DFT results

[GGA-PBEsol] YScC3N6 in Cm (remark: doubtful): orientationally averaged effective hole mass (harmonic average) = 1.288 mₑ
[PBEsol+SOC] Mn2Si2Y (100) surface in I4/mmm, no. 139, film thickness 3.8 Å: surface energy per unit area = 2.26 J/m2
[r2SCAN+D3(BJ)] Nb2S4Se2W in Cm, no. 8: theoretical density = 6.017 g/cm³, mean nearest-neighbor separation = 2.455 Å, unit-cell edge length a = 15.84 Å, unit-cell parameter b = 3.364 Å, cell parameter along the c axis = 7.261 Å, ∠(a, c) of the conventional cell = 110.7 °
[GGA-PBEsol] ordered PbS0.5Te0.5 in R3m, no. 160: volume = 30.3 Å^3/atom
[GGA-PBEsol] B1 indium monoselenide: volume = 24.5 Å^3/atom
[GGA-PBEsol] CoCu3Ni in I4mm, no. 107 (remark: without LO-TO splitting): highest phonon wavenumber at q = 0 (without LO–TO splitting) = 291 cm-1
[HISS] Cs2SnBr4I2 in I4/mmm, (100) surface, 7.9 Å film: E_vac − E_CBM = 4.70 eV
[r²SCAN] FePt3V2 (010) surface in Cmmm, no. 65, film thickness 17.0 Å (remark: not the ground state; doubtful): density of states within about 0.2 eV of the Fermi energy = 0.760 states/eV per atom, spin polarisation in the vicinity of the Fermi level = 7.27 %, largest on-site spin moment = 3.111 μ_B
[rVV10] Y4ZrSi3 in P-31m, V substituting for Zr, 1 in 4 (remark: doubtful: it includes the strain energy of another functional's geometry): substitutional energy = 1.00 eV
[r2SCAN+rVV10] MoSTe3W in P21/m, no. 11: median energy of optical transitions = 3.461 eV
[HSE06+D3(BJ)] Br2IV in Cmcm, no. 63, S dopant on a Br site (S_Br), sublattice concentration 1/16: total spin magnetic moment of the cell = 15 μ_B, largest on-site spin moment = 1.934 μ_B
[MACE-MPA-0+D3(BJ) (machine-learned potential)] Cd2Mg2Se3Te (11-20) surface in R3m, no. 160, film thickness 10.8 Å: surface energy per unit area = 0.46 J/m2